{"formula": "GaIn6Sr2", "sg": "P-3m1", "xc": "PBEsol", "remark": "without LO-TO splitting", "highest-frequency Γ mode without LO–TO splitting [cm-1]": 168}
{"formula": "CoPdB2", "sg": "Pmc21", "xc": "RPA@r2SCAN", "remark": "doubtful: it includes the strain energy of another functional's geometry", "E_form [eV/atom]": -0.03}
{"formula": "CuSb2Sr", "sg": "P4/nmm", "xc": "HSE06", "calculated energy band gap [eV]": 0.00}
{"formula": "Ca2O4Pt", "sg": "Cmmm", "case": "at 3 GPa", "xc": "HSE06", "volume per atom [Å³ per atom]": 14.1}
{"formula": "AcNaPb2S4", "sg": "Cccm", "xc": "r2SCAN", "volume per atom [Å³ per atom]": 26.9}
{"formula": "Ag3CuO12V4", "sg": "Immm", "case": "-1.5% biaxial strain in the (001) plane", "xc": "CHGNet 0.3.0 (machine-learned potential)", "strain energy [meV atom⁻¹]": 4.987, "avg. in-plane stress (+ = tension) [GPa]": -5.295}
{"formula": "C4H10Br2CuN10", "sg": "P-1", "xc": "HSE06+D3(BJ)", "E_form [eV/atom]": -0.09}
{"formula": "YHfNO2", "sg": "I212121", "xc": "PBEsol", "hole eff. mass (directional harmonic avg.) [mₑ]": 0.993}
{"formula": "CsN2Sb", "sg": "Fd-3m", "xc": "r2SCAN", "average electron effective mass [mₑ]": 0.13}
{"formula": "AgGaTi", "sg": "P6_3/mmc", "case": "+0.5% biaxial strain in the (0001) plane", "xc": "SevenNet-0 (machine-learned potential)", "volume per atom [Å³ per atom]": 17.0}
{"formula": "GaIn2Se2Te", "sg": "Cm", "case": "-1% uniaxial strain along [100]", "xc": "HSE06+D3", "lattice parameter along the a axis [Å]": 20.84, "b-axis length [Å]": 4.056, "cell length c [Å]": 9.099, "ρ [g/cm3]": 5.237, "mean NN distance [Å]": 2.619, "smallest first-neighbour distance of tellurium [Å]": 2.647}
{"formula": "Au2GaMg2", "sg": "Immm", "case": "+3% biaxial strain in the (010) plane, other dimensions held", "xc": "BLYP", "remark": "doubtful: it relaxed to a cell whose proportions differ from the given one's by over 8%", "average DOS within approximately ±0.2 eV of the Fermi level [states/eV per atom]": 0.328, "strain energy [meV atom⁻¹]": 13.39, "avg. in-plane stress (+ = tension) [GPa]": 3.249}
{"formula": "GaTi3", "sg": "I4/mmm", "case": "+3% biaxial strain in the (001) plane", "xc": "PBEsol", "average DOS within approximately ±0.2 eV of the Fermi level [states/eV per atom]": 1.066, "average band velocity magnitude at EF [10⁵ m/s]": 2.314, "strain energy [meV atom⁻¹]": 16.75, "avg. in-plane stress (+ = tension) [GPa]": 5.614}
{"formula": "NbSe2Cl2", "case": "sheet", "xc": "r2SCAN", "VBM depth below vacuum [eV]": 5.51}
{"formula": "NbSe2", "sg": "P63mc", "case": "+1% uniaxial strain along [11-20], other dimensions held", "xc": "r2SCAN+D3(BJ)", "mean NN distance [Å]": 2.596, "smallest first-neighbour distance of niobium [Å]": 2.593, "distance from Nb to its farthest first-shell neighbor [Å]": 2.607}
{"formula": "Mn2Mo2Cr3Ru", "sg": "Pmmm", "case": "at 9 GPa", "xc": "WC", "remark": "doubtful", "net magnetization [Bohr magnetons per atom]": 0.37}